Calculated properties

PET-MAD-S 1.6 (machine-learned potential) run on tetragonal Ba2CaCl6 (space group I4/mmm) finished: cell volume per atom = 29.8 Å^3/atom
vdW-DF2 run on trigonal TiPI (space group P3m1) finished: cell volume per atom = 28.1 Å^3/atom
MACE-MPA-0 (machine-learned potential) run on monoclinic TiTaVSi6 (space group P2), (001)-plane biaxial strain: -3% finished: cell volume per atom = 13.2 Å^3/atom
GFN1-xTB (tight binding) run on trigonal Ga5InP6 (space group P3m1) finished: cell volume per atom = 22.9 Å^3/atom